Q: What does GGA-PBE give for a nanosheet of AsSbSTe₂?
A: The electron affinity is 4.15 eV.

Task: estimate the GGA-PBEsol result for a sheet of ZnPbO2 (remark: doubtful).
Answer: electron affinity 2.21 eV

Task: estimate the GGA-PBE result for a nanosheet of Sn₃CaO₄ (remark: doubtful).
Answer: electron affinity 1.86 eV

Q: What does GGA-PBE give for a sheet of WTe2 (-0.75% biaxial strain in its plane)?
A: The electron affinity is 3.52 eV.

Q: What does HSE give for a nanosheet of InSb₃Se₂Te₄ (in the BiSb₃Se₂Te₄ lattice) (remark: doubtful)?
A: The electron affinity is 4.38 eV.

Q: What does PBE0@PBE give for a nanosheet of BiSbS₃ (remark: doubtful)?
A: The electron affinity is 4.81 eV.

Q: What does revTPSS give for a nanosheet of ordered GaSe₀.₅S₀.₅ (+2% uniaxial strain along the shortest lattice vector, other dimensions fixed) (remark: doubtful)?
A: The electron affinity is 3.98 eV.

Task: estimate the GGA-PBEsol result for a nanosheet of GaIn₃Te₂Se₂ (remark: doubtful).
Answer: electron affinity 4.36 eV